Rh5Si3 (Pbam), r2SCAN structure, axes c < a < b by LAK -> Sharvin conductance per unit area through the (001) plane 0.435 ×10¹⁵ S/m², Sharvin conductance per unit area through the (100) plane 0.443 ×10¹⁵ S/m², Sharvin conductance per unit area through the (010) plane 0.320 ×10¹⁵ S/m², Sharvin conductance per unit area through the (110) plane 0.412 ×10¹⁵ S/m², Sharvin conductance per unit area through the (101) plane 0.434 ×10¹⁵ S/m², Sharvin conductance per unit area through the (011) plane 0.427 ×10¹⁵ S/m²
L10 PtZn (P4/mmm), relaxed using the r2SCAN functional by PBEsol -> Sharvin conductance per unit area through the (001) plane 0.860 ×10¹⁵ S/m², Sharvin conductance per unit area through the (100) plane 0.656 ×10¹⁵ S/m², Sharvin conductance per unit area through the (110) plane 0.603 ×10¹⁵ S/m², Sharvin conductance per unit area through the (101) plane 0.716 ×10¹⁵ S/m², Sharvin conductance per unit area through the (111) plane 0.673 ×10¹⁵ S/m²
NbSiAs (P4/nmm), relaxed using the r2SCAN functional by r2SCAN -> Sharvin conductance per unit area through the (001) plane 0.136 ×10¹⁵ S/m², Sharvin conductance per unit area through the (100) plane 0.163 ×10¹⁵ S/m², Sharvin conductance per unit area through the (110) plane 0.163 ×10¹⁵ S/m², Sharvin conductance per unit area through the (101) plane 0.163 ×10¹⁵ S/m², Sharvin conductance per unit area through the (111) plane 0.163 ×10¹⁵ S/m²
SrPdGa3 (Cmcm), r2SCAN structure, axes c < a < b by LAK -> Sharvin conductance per unit area through the (111) plane 0.353 ×10¹⁵ S/m²
YB2C2 (P4/mbm), r2SCAN structure by r2SCAN -> Sharvin conductance per unit area through the (001) plane 0.542 ×10¹⁵ S/m², Sharvin conductance per unit area through the (100) plane 0.497 ×10¹⁵ S/m², Sharvin conductance per unit area through the (110) plane 0.503 ×10¹⁵ S/m², Sharvin conductance per unit area through the (101) plane 0.504 ×10¹⁵ S/m², Sharvin conductance per unit area through the (111) plane 0.508 ×10¹⁵ S/m²
ZrNiP2 (P4/nmm), relaxed using the r2SCAN functional by HSE06 -> Sharvin conductance per unit area through the (001) plane 0.222 ×10¹⁵ S/m², Sharvin conductance per unit area through the (100) plane 0.490 ×10¹⁵ S/m², Sharvin conductance per unit area through the (110) plane 0.457 ×10¹⁵ S/m², Sharvin conductance per unit area through the (101) plane 0.463 ×10¹⁵ S/m², Sharvin conductance per unit area through the (111) plane 0.445 ×10¹⁵ S/m²
IrIn3 (Pnma), crystal structure from r2SCAN, cell edges c, a, b in order of increasing length by LAK -> Sharvin conductance per unit area through the (111) plane 0.327 ×10¹⁵ S/m²
CrB-type ZrAl (Cmcm), r2SCAN structure, axes a < c < b by r2SCAN -> Sharvin conductance per unit area through the (111) plane 0.699 ×10¹⁵ S/m²
NaTl-type LiZn (Fd-3m), relaxed using the r2SCAN functional by HSE06 -> Sharvin conductance per unit area through the (001) plane 0.899 ×10¹⁵ S/m², Sharvin conductance per unit area through the (110) plane 0.874 ×10¹⁵ S/m², Sharvin conductance per unit area through the (111) plane 0.903 ×10¹⁵ S/m²
Nb5Ni4P4 (I4/m), relaxed using the r2SCAN functional by r2SCAN -> Sharvin conductance per unit area through the (001) plane 0.351 ×10¹⁵ S/m², Sharvin conductance per unit area through the (100) plane 0.307 ×10¹⁵ S/m², Sharvin conductance per unit area through the (110) plane 0.312 ×10¹⁵ S/m², Sharvin conductance per unit area through the (101) plane 0.345 ×10¹⁵ S/m², Sharvin conductance per unit area through the (111) plane 0.339 ×10¹⁵ S/m²
HfSiSe (P4/nmm), r2SCAN structure by r2SCAN + spin-orbit coupling -> Sharvin conductance per unit area through the (001) plane 0.0728 ×10¹⁵ S/m², Sharvin conductance per unit area through the (100) plane 0.289 ×10¹⁵ S/m², Sharvin conductance per unit area through the (110) plane 0.267 ×10¹⁵ S/m², Sharvin conductance per unit area through the (101) plane 0.274 ×10¹⁵ S/m², Sharvin conductance per unit area through the (111) plane 0.259 ×10¹⁵ S/m²
BaPb3 (R-3m), r2SCAN structure by PBEsol -> Sharvin conductance per unit area through the (0001) plane 0.485 ×10¹⁵ S/m², Sharvin conductance per unit area through the (10-10) plane 0.273 ×10¹⁵ S/m², Sharvin conductance per unit area through the (11-20) plane 0.268 ×10¹⁵ S/m², Sharvin conductance per unit area through the (10-11) plane 0.281 ×10¹⁵ S/m²
TaRhSi (Pnma), r2SCAN-relaxed structure, b < a < c by r2SCAN + spin-orbit coupling -> Sharvin conductance per unit area through the (001) plane 0.121 ×10¹⁵ S/m², Sharvin conductance per unit area through the (100) plane 0.126 ×10¹⁵ S/m², Sharvin conductance per unit area through the (010) plane 0.152 ×10¹⁵ S/m², Sharvin conductance per unit area through the (110) plane 0.145 ×10¹⁵ S/m², Sharvin conductance per unit area through the (101) plane 0.122 ×10¹⁵ S/m², Sharvin conductance per unit area through the (011) plane 0.148 ×10¹⁵ S/m²
K3Au5Tl (Imma), r2SCAN-optimized geometry with lattice parameters a < c < b by r2SCAN -> Sharvin conductance per unit area through the (111) plane 0.210 ×10¹⁵ S/m²
LaAuBi2 (P4/nmm), relaxed using the r2SCAN functional by PBEsol (remark: without dispersion, so weakly bound layers or chains may lie too far apart) -> Sharvin conductance per unit area through the (001) plane 0.231 ×10¹⁵ S/m², Sharvin conductance per unit area through the (100) plane 0.408 ×10¹⁵ S/m², Sharvin conductance per unit area through the (110) plane 0.362 ×10¹⁵ S/m², Sharvin conductance per unit area through the (101) plane 0.387 ×10¹⁵ S/m², Sharvin conductance per unit area through the (111) plane 0.353 ×10¹⁵ S/m²
Zr2PdH2 (I4/mmm), relaxed using the r2SCAN functional by HSE06 -> Sharvin conductance per unit area through the (001) plane 0.722 ×10¹⁵ S/m², Sharvin conductance per unit area through the (100) plane 0.766 ×10¹⁵ S/m², Sharvin conductance per unit area through the (110) plane 0.782 ×10¹⁵ S/m², Sharvin conductance per unit area through the (101) plane 0.781 ×10¹⁵ S/m², Sharvin conductance per unit area through the (111) plane 0.794 ×10¹⁵ S/m²